Simulation summary

Compound	Case	Method	Remark	Spin density integrated over the atom's Voronoi cell [electrons]
hafnon (hafnium(IV) silicate)	defect pair of Ti replacing Hf and the Hf vacancy, charge -1, spin 1/2, about C1 symmetry, nucleus: Ti with 7 O at 1.81 to 2.15 Å, part of the defect, 4.0 Å from the atom with the most spin	hybrid DFT (HSE06)	this charge is never the stable one	0.000